[r2SCAN on r2SCAN+rVV10 geometries] a free-standing (001) film of 8 cation layers cut from polar orthorhombic (Pca21) Hf0.5Zr0.5O2, polar axis c, Hf and Zr in alternate planes, bare, faces named by its polarization as cut (remark: not checked against measurements): parent bulk phase energy with the monoclinic (P21/c) bulk set to zero = 55.3 meV per cation
[r2SCAN on r2SCAN+rVV10 geometries] free-standing (112) slab of tetragonal (P42/nmc) ZrO2 with 8 cation layers, bare surfaces, 1 × 2 lateral supercell, indices for lattice parameters 3.6, 3.6 and 5.2 Å (remark: not checked against measurements): parent bulk phase energy with the monoclinic (P21/c) bulk set to zero = 79.8 meV per cation